Simulation summary

Formula & Space group & Case & Method & Remark & Result \\
\hline
As2 B1 Ga1 & P-4m2 & - & MACE-MPA-0 (machine-learned potential) & - & Voigt–Reuss–Hill shear modulus 40.05 GPa; Hill Young's modulus E_H 102.9 GPa; stiffness matrix element C11 138.0 GPa; stiffness matrix element C12 27.45 GPa; stiffness matrix element C13 62.65 GPa; stiffness matrix element C33 144.0 GPa \\
CuGa2Te4 & Ama2 & - & MACE-MPA-0 (machine-learned potential) & - & Voigt–Reuss–Hill shear modulus 14.77 GPa; Hill Young's modulus E_H 37.99 GPa; highest phonon frequency at q = 0 for the cell used in the calculation 197.1 cm-1; total-energy difference E − E(ordered I-42m) -2.067 meV/atom; ν_VRH 0.286; polycrystalline longitudinal elastic wave velocity v_l 2.974 km s⁻¹ \\
CrCo4 & I4/m & - & MEAM (force field) & - & Voigt–Reuss–Hill shear modulus 65.09 GPa; Hill Young's modulus E_H 175.6 GPa; stiffness matrix element C11 270.3 GPa; stiffness matrix element C12 158.2 GPa; stiffness matrix element C13 154.2 GPa; stiffness matrix element C33 263.9 GPa \\
Cr1 Cu2 Na2 Te4 & C2/m & - & PET-OMat-S (machine-learned potential) & - & Voigt–Reuss–Hill shear modulus 10.12 GPa; Hill Young's modulus E_H 27.43 GPa; ν_VRH 0.356; polycrystalline longitudinal elastic wave velocity v_l 2.858 km s⁻¹; S-wave velocity of the polycrystalline material 1.352 km s⁻¹; Debye characteristic temperature from elastic data 155.9 K \\
Cu2 O2 S1 Sb2 Se1 & P4mm & - & MACE-MPA-0+D3(BJ) (machine-learned potential) & - & Voigt–Reuss–Hill shear modulus 36.79 GPa; Hill Young's modulus E_H 97.63 GPa; stiffness matrix element C11 143.6 GPa; stiffness matrix element C12 89.44 GPa; stiffness matrix element C13 71.07 GPa; stiffness matrix element C33 110.9 GPa \\
Fe5 Mn1 Pt6 & Cmmm & in the MnFe5Ni6 lattice & SevenNet-0 (machine-learned potential) & - & Voigt–Reuss–Hill shear modulus 94.21 GPa; Hill Young's modulus E_H 271.1 GPa; ν_VRH 0.439; polycrystalline longitudinal elastic wave velocity v_l 6.829 km s⁻¹; S-wave velocity of the polycrystalline material 2.259 km s⁻¹; Debye characteristic temperature from elastic data 341.3 K \\
Al4 Ir1 Pt2 & C2/m & - & PET-OMAD-S (machine-learned potential) & - & Voigt–Reuss–Hill shear modulus 49.17 GPa; Hill Young's modulus E_H 131.6 GPa; ν_VRH 0.338; polycrystalline longitudinal elastic wave velocity v_l 4.346 km s⁻¹; S-wave velocity of the polycrystalline material 2.149 km s⁻¹; Debye characteristic temperature from elastic data 288.8 K \\
Hg1 Mn5 S4 Se2 & P3m1 & - & SevenNet-0 (machine-learned potential) & - & Voigt–Reuss–Hill shear modulus 4.99 GPa; Hill Young's modulus E_H 14.50 GPa; stiffness matrix element C11 70.96 GPa; stiffness matrix element C12 45.39 GPa; stiffness matrix element C13 39.72 GPa; stiffness matrix element C33 70.34 GPa \\
Ge1 Rb2 Sb2 & Ibam & - & SevenNet-0+D3(BJ) (machine-learned potential) & - & Voigt–Reuss–Hill shear modulus 6.02 GPa; Hill Young's modulus E_H 15.58 GPa; ν_VRH 0.294; polycrystalline longitudinal elastic wave velocity v_l 2.242 km s⁻¹; S-wave velocity of the polycrystalline material 1.211 km s⁻¹; Debye characteristic temperature from elastic data 118.3 K \\
Ge1 Li2 Sn1 Te4 & Cm & - & SevenNet-0 (machine-learned potential) & - & Voigt–Reuss–Hill shear modulus 6.58 GPa; Hill Young's modulus E_H 17.55 GPa; ν_VRH 0.333; polycrystalline longitudinal elastic wave velocity v_l 2.310 km s⁻¹; S-wave velocity of the polycrystalline material 1.156 km s⁻¹; Debye characteristic temperature from elastic data 124.0 K \\
CsRb3Gd4S8 & R-3m & - & MACE-MPA-0 (machine-learned potential) & - & Voigt–Reuss–Hill shear modulus 23.73 GPa; Hill Young's modulus E_H 59.00 GPa; stiffness matrix element C11 76.45 GPa; stiffness matrix element C12 19.93 GPa; stiffness matrix element C13 20.67 GPa; stiffness matrix element C33 69.34 GPa \\
C4 Hf1 Si3 & Amm2 & - & DFT-PBEsol & - & Voigt–Reuss–Hill shear modulus 90.47 GPa; Hill Young's modulus E_H 234.5 GPa; ν_VRH 0.296; polycrystalline longitudinal elastic wave velocity v_l 7.515 km s⁻¹; S-wave velocity of the polycrystalline material 4.045 km s⁻¹ \\
Fe1 Ga1 & Pm-3m & - & PET-OMat-S (machine-learned potential) & - & Voigt–Reuss–Hill shear modulus 56.31 GPa; Hill Young's modulus E_H 151.7 GPa; highest phonon frequency at q = 0 for the cell used in the calculation 251.2 cm-1; ν_VRH 0.347; polycrystalline longitudinal elastic wave velocity v_l 5.287 km s⁻¹; S-wave velocity of the polycrystalline material 2.558 km s⁻¹ \\
Pd3 Rh1 & Pmmn & - & DFT-r2SCAN & doubtful & Voigt–Reuss–Hill shear modulus 63.75 GPa; Hill Young's modulus E_H 172.6 GPa; ν_VRH 0.354; polycrystalline longitudinal elastic wave velocity v_l 4.883 km s⁻¹; S-wave velocity of the polycrystalline material 2.323 km s⁻¹; Debye characteristic temperature from elastic data 316.6 K \\
C1 Ta1 Ti2 & P6_3/mmc & - & PET-OMat-S (machine-learned potential) & doubtful: the cell is unstable against strain in DFT & Voigt–Reuss–Hill shear modulus 29.59 GPa; Hill Young's modulus E_H 83.52 GPa; stiffness matrix element C11 224.9 GPa; stiffness matrix element C12 187.1 GPa; stiffness matrix element C13 86.69 GPa; stiffness matrix element C33 250.2 GPa \\
Gd2 O2 Sc1 & I4/mmm & - & PET-OMat-S (machine-learned potential) & - & Voigt–Reuss–Hill shear modulus 19.60 GPa; Hill Young's modulus E_H 48.26 GPa; stiffness matrix element C11 82.40 GPa; stiffness matrix element C12 40.39 GPa; stiffness matrix element C13 18.82 GPa; stiffness matrix element C33 21.94 GPa \\